Computed values

We ran AM05+U on a neutral H interstitial in LaNiO6At [P312] (27-atom cell) and found that its net μ$_{spin}$ per cell is 0.989 μ_B.
We ran LDA on P$_\text{i}^{0}$ in In$_4$N$_3$P [Pm] (32-atom supercell) and found that its net μ$_{spin}$ per cell is 0.961 μ_B and its maximum atom-resolved spin moment is 0.219 μ_B.
When In$_\text{Pb}$ (site 1 of 4) in Pb$_4$Sn$_2$Se$_5$Te [P3m1] (site fraction 1/12) is calculated with r²SCAN+rVV10 (remark: doubtful: the moment doesn't fit the electron count, so bands are partly filled on this k-mesh), the net μ$_{spin}$ per cell is 0.556 μ_B and the maximum atom-resolved spin moment is 0.128 μ_B.
When Va$_\text{Mg}^{0}$ (site 1 of 2) in Mg$_3$NiO$_4$ [Cmmm] (32-atom supercell) is calculated with PBEsol, the net μ$_{spin}$ per cell is 6 μ_B and the maximum atom-resolved spin moment is 1.269 μ_B.